{"compound": "reaction Si(CH3)(N(C(CH3)(NCH(CH3)2))(CH(CH3)2))* → SiN(C(CH3)(NCH(CH3)2))(CH(CH3)2)* + CH3* on Cu(111)", "method": "rev-vdW-DF2", "d(C–Si) at the transition state for the bond being cleaved [Å]": 2.58, "magnitude of the TS imaginary frequency with the slab atoms held fixed [1/cm]": 140, "net atomic Bader charges summed over the adsorbate in the transition state [e]": 0.16, "ΔZPE‡ (forward) [eV]": -0.02}
{"compound": "orthorhombic Ni2Si", "space_group": "Pnma", "system": "B_{i} center", "method": "r2SCAN + defect scattering theory", "remark": "not checked against measurements", "Tr(Δρ_0)/(3c) (c → 0) [μΩ cm per at.%]": 27.7, "a-axis residual resistivity per atomic percent in the dilute limit [μΩ cm per at.%]": 26.8, "residual resistivity increase per at.% of defects along [010], dilute limit [μΩ cm per at.%]": 24.2, "c-axis residual resistivity per atomic percent in the dilute limit [μΩ cm per at.%]": 32.3}